DFT results

Task: estimate the PBEsol on r2SCAN geometries result for the recoil ejection of Cl from the surface of Si(111), with one H on each top Si atom, then modified (added HCl: 5.2 per nm²) (kick along the outward normal to the Cl atom, which has 1 Cl-Si bond to the surface and is outermost, 1.15 nm² cell at 0 K) (remark: the same calculation in r2SCAN missed its lab check on differences between elements' cohesive energies).
Answer: frozen-geometry removal energy E$_{rem}$ of neutral Cl 4.73 eV

Task: estimate the r2SCAN result for the recoil ejection of O from the surface of surface obtained by adding 1.4 O atoms per nm² to the bare (100) face of TiN (O recoil perpendicular to and away from the surface, outermost site, 1 O–Ti surface bond, cell area 0.71 nm², 0 K) (remark: not checked against measurements).
Answer: frozen-geometry removal energy E$_{rem}$ of neutral O 7.63 eV